Simulation summary

| compound | space group | case | method | result |
|---|---|---|---|---|
| BaPdIn₂ (0 4 1) | Cmcm, orthorhombic | - | DFT (r2SCAN) | work function 3.1 eV |
| Ba5O4Te | Cmcm | (110) surface | DFT (r2SCAN) | surface energy 0.4 J/m² |
| Na₂CaAl₂SiO₄(PO₄)₂ | Ibca, orthorhombic | - | DFT (r2SCAN) | shear modulus 94 GPa; Young's modulus 234 GPa |
| zinc aluminum telluride (ZnAl₂Te₄) | Pmn2₁, orthorhombic | carriers: holes | HSE06 with spin-orbit coupling where it matters, at 300 K | density-of-states mass of the holes in HSE06 0.54 mₑ |
| copper(II) chromate (CuCrO₄) | Imma, orthorhombic | - | r²SCAN+U | shear modulus 26 GPa; Young's modulus 69 GPa |
| Sc₂Ti₃B₂C₄ | P6₃/mmc, hexagonal | - | DFT (r2SCAN) | volume 11 Å³ per atom |
| Zr₁₂PdC₈Sb₈ (0001) | R-3m, rhombohedral | terminated at a different atomic plane | DFT (r2SCAN) | surface energy 0.3 J/m² |
| Ni26Pt5AuGe31B | Pm | - | DFT (r2SCAN) | density 9.32 g/cm³; energy above competing phases 30 meV/atom; cohesive energy 4.63 eV/atom; states at Fermi level 0.27 per eV per atom |